Simulation summary

With RPBE, we obtain for a (1 1 2) slab of cerium thorium silicide CeThSi4 [No. 119] (remark: on (112), next to Ce, Si and Th) an E_a(N2(g) dissociative adsorption, RPBE) of 1.14 eV.

Calculations on Mn4Sb3Te (0001) [No. 187] with RPBE (remark: on (0001), next to Mn) yield an E_a(N2(g) dissociative adsorption, RPBE) of 3.43 eV and a RPBE energy of the N2 dissociation transition state relative to the gas-phase molecule and clean surface of 3.433 eV.